DFT results

Hf1 Mo2 N5 Ti2 in R3m by PBEsol → density of states within about 0.2 eV of the Fermi level 0.514 states/eV per atom